| formula | space group | system | theory | remark | result |
|---|---|---|---|---|---|
| hcp Co | - | V_{Co} defect | RPBE | this method missed its lab check | hydrostatic strain-induced shift in formation energy at ΔV/V = -1.5% -61 meV; hydrostatic strain-induced shift in formation energy at ΔV/V = +1.5% 53 meV; change in defect formation energy at -2% biaxial strain in the (001) plane -174 meV; change in defect formation energy at +2% biaxial strain in the (001) plane 81 meV; ΔE_f at -1% strain under uniaxial stress along [100] -24 meV; ΔE_f at +1% strain under uniaxial stress along [100] 13 meV |
| a-InGaZnO4 at a low density of 4.75 g/cm³ | - | O atom (bonded to 2 In, 1 Ga and 1 Zn; 3.82 Å from the defect) at interstitial H (charge +1; as a hydroxyl; nearest metals Zn at 2.6 Å, In at 2.6 Å, In at 2.7 Å, Ga at 3.3 Å and Ga at 3.6 Å) | r2SCAN | not checked against measurements; a learned potential made the glass; includes a lasting rearrangement of the glass; without the cell's charged background, about 0.2 eV higher per unit of positive charge; with the core hole its sign may differ | initial-state O 1s binding energy relative to the average for oxygen in the defect-free film 0.35 eV; defect-induced initial-state shift in the O 1s binding energy of the same atom 0.12 eV |
| initially bare Si(100), with buckled dimers (p(2×2)), then modified (added F: 6.8 per nm²) | - | recoil ejection of SiF from the surface, kick along the outward normal to the group SiF as a whole, which has 3 Si-Si bonds to the surface and whose Si lies 1.51 Å below the highest atom, 1.18 nm² cell at 0 K, one trajectory after a recoil of 8.498 eV | r2SCAN molecular dynamics | - | F_restoring on SiF at t = 9 fs 3.49 eV/Å; F_restoring on SiF at t = 18.84 fs 4.63 eV/Å; F_restoring on SiF at t = 30.67 fs 2.26 eV/Å; F_restoring on SiF at t = 45.37 fs 1.17 eV/Å; F_restoring on SiF at t = 61.06 fs 1.08 eV/Å; F_restoring on SiF at t = 80.8 fs 0.95 eV/Å |
| CCHCH2CHCCHCH2CO adsorbed on Ir(111) | - | - | rev-vdW-DF2 | - | net Bader charge of the adsorbate -0.83 e; adsorption-induced work function change at a coverage of one adsorbate per 1.03 nm² -1.22 eV; maximum harmonic vibrational wavenumber of the adsorbate 3023 1/cm |
| Si2H6 adsorbed on the fluorinated α-Al2O3(0001) surface with a bridging F density of 15.3 nm⁻² | - | not dissociated, surface concentration 0.73E14 cm-2 | RPBE-D3//r2SCAN+rVV10 | not checked against measurements | binding energy to the surface (negative if bound) -0.25 eV |
| thiophene adsorbed on bare monoclinic HfO2(-111) | - | not dissociated, surface concentration 0.76E14 cm-2 | r2SCAN+rVV10 | - | surface preparation energy (distortion to the adsorption geometry) 0.15 eV; E_def(adsorbate) 0.02 eV; interaction energy of the deformed adsorbate and surface -1.24 eV; E_ads,nl (nonlocal dispersion part of the adsorption energy) -0.44 eV |
| OH-terminated amorphous SiO2 (4.1 OH nm⁻²) | - | reaction O-H* + Si(nPr)(OMe)3 → O-Si(nPr)(OMe)2* + MeOH (Si(nPr)(OMe)3 = trimethoxy(propyl)silane), cell footprint 1.45 nm² | HSE06-D3(BJ)//r2SCAN+rVV10 | r2SCAN+rVV10 missed its lab check on barriers; one patch of a glass that a learned potential made; the slab has a lower form | reaction barrier from the adsorbed state 1.47 eV; apparent activation energy relative to the separated reactants -0.07 eV |
| clean (110) surface of InP | - | reaction Te (adatom) + P (top layer) → Te (top layer) + P (adatom) (an adatom's exchange into the top layer), cell cross-section 1.47 nm² parallel to the surface | r2SCAN+rVV10 | not checked against measurements; a lower path may exist | activation energy 1.61 eV; activation energy of the reverse reaction 1.00 eV |
| adsorbate-free W (110) facet | - | C atom (in C4F3; bonded to 2 C, and to 3 W of the surface) of reacted hexafluorobutadiene (split into 3 × F (on W) and C4F3 (on W)), adsorbate coverage of 0.88 per nm² | PBEsol ΔSCF on r2SCAN+rVV10 geometries | its lab check passed, but had no case like this; other products may be lower | C 1s XPS peak position on a Fermi-referenced binding-energy scale calibrated with one measured line 284.34 eV |
| La,Ta-codoped polar orthorhombic ZrO2 (Pca2₁) with 3.12% La and 3.12% Ta on the cation sites | - | unstressed, disorder represented by a single Zr30LaTaO64 quasirandom cell | HSE06 | - | mean static dielectric constant at fixed strain 25.8; static dielectric constant for E ∥ a (long axis), clamped cell 21.6; static dielectric constant along b at fixed strain 28.1; polar-axis (c) static dielectric constant, strain-clamped 27.8 |
| La/W co-doped tetragonal ZrO2 (P42/nmc) with 6.25% La and 3.12% W on the cation sites | - | unstressed, disorder represented by a single Zr29La2WO64 quasirandom cell | r2SCAN+rVV10 | - | unit-cell volume per cation site 34.33 Å³ |
| gaseous FeCl3⁻ | - | anion of: iron trichloride | ωB97M-V//ωB97X-D3(BJ) | - | ground-state spin multiplicity (2S + 1) 5 |
| SiMe3Cl adsorbed on fluorinated anatase TiO2(101), with 5.2 terminal F and 5.2 bridging F per nm² | - | not dissociated, surface concentration 0.86E14 cm-2 | r2SCAN+rVV10 | not checked against measurements | binding energy to the surface (negative if bound) -0.39 eV |
| NH3 on unpassivated In0.5Ga0.5As(110) | - | not dissociated, surface concentration 0.69E14 cm-2 | RPA@PBEsol//r2SCAN+rVV10 | this method missed its lab check; the alloy is an ordered stand-in | binding energy to the surface (negative if bound) -1.14 eV |
| cyclo[CH2CH2CH2CH2CH2CH] adsorbed on Si-terminated C49-TiSi2(021) (axes a < c < b) | - | - | rev-vdW-DF2 | - | minimum bond length from adsorbed-species carbon to surface silicon 1.96 angstrom; minimum bond length from adsorbed-species hydrogen to surface titanium 2.10 angstrom; max. C-C bond length (adsorbate) 1.54 angstrom |
| gas-phase reaction GaEt3(thf) → GaEt3 + THF | - | thf: tetrahydrofuran | a collision-limit estimate on PBE0-D3(BJ) | not checked against measurements; at the collision or kT/h limit | upper bound on log10(k∞/s⁻¹) at 300 °C 13.1 |
| the gas-phase dissociative ionization e⁻ + GeMeBr → GeMe⁺ + Br + 2 e⁻ | - | - | B2GP-PLYP-D3(BJ)//ωB97X-D3(BJ) | not checked against measurements | thermochemical threshold at 0 K 10.53 eV |
| Ru(C5H7O2)3 adsorbed on Si-modified Ru(0001) (15.7 Si adatoms per nm²) | - | 1.59 nm² cell, acac: acetylacetonate | rev-vdW-DF2 | the search may have missed a lower arrangement of the layer | net Bader charge of the adsorbate 0.07 e; work function shift upon adsorption -0.93 eV; maximum harmonic vibrational wavenumber of the adsorbate 3109 1/cm |
| the reaction SiF3I* → SiF2I* + F* on Si-terminated tetragonal MoSi2(112) | - | - | RPBE//rev-vdW-DF2 | only an estimate, as no saddle converged | transition-state level on the energy profile, with the gas-phase reactant as zero 1.12 eV |
| O-loss step CH3O* → CH3* + O* on the ScSi(010) slab (Sc/Si-terminated, bulk cell edges c < a < b) | - | - | rev-vdW-DF2 | this method missed its lab check | barrier height from the adsorbed reactant to the transition state 1.63 eV |
| an isolated pair of neutral Ti and Sb atoms | - | lowest electronic state found, spin-unrestricted | scalar-relativistic r2SCAN | - | expectation value of the S² operator with the atoms 0.25 Å apart 3.76; expectation value of the S² operator with the atoms 0.3 Å apart 1.70; expectation value of the S² operator with the atoms 0.35 Å apart 0.76; expectation value of the S² operator with the atoms 0.4 Å apart 0.76; expectation value of the S² operator with the atoms 0.45 Å apart 0.76; expectation value of the S² operator with the atoms 0.5 Å apart 0.76 |
| cubic PtAl2 | Fm-3m | bound F–vacancy pair, with the vacancy on the Al site,, F with 2 Al neighbors, one Pt vacates its site to form the antisite Pt_Al, incl. vacancy formation, μ_F from the HF/H2 couple, μ_Al from pure Al | r2SCAN | not checked against measurements | solution energy without ZPE correction 2.46 eV; dissolution energy including zero-point vibrational energy 2.39 eV |
| zircon-type HfSiO4 | - | Ge_{Hf} defect, charge -1, spin 1/2, about C2v symmetry, nucleus: Hf with 8 O at 2.10 to 2.26 Å, 6.59 Å from the atom with the most spin, mean of 4 alike | r2SCAN on HSE06 geometries | this charge is never the stable one; the isotropic part lacks core polarization | ¹⁷⁷Hf isotropic hyperfine parameter a_iso 3.41 MHz; ¹⁷⁷Hf dipolar HFC A_dip (A∥ = A_iso + 2A_dip) 0.21 MHz |
| free-standing Hf0.5Zr0.5O2 slab (parent phase: monoclinic P21/c, orientation: (-101), cation layers: 8) | - | alternating Hf and Zr planes, 5 H2O adsorbed per 35 Å² cell on each surface | r2SCAN+rVV10 | not checked against measurements | Δd_1,2/d_bulk (cation layers counted from the surface, average of both surfaces) -3.0 %; Δd_2,3/d_bulk (cation layers counted from the surface, average of both surfaces) 2.3 %; Δd_3,4/d_bulk (cation layers counted from the surface, average of both surfaces) 0.0 %; Δd_4,5/d_bulk (cation layers counted from the surface, average of both surfaces) -0.1 % |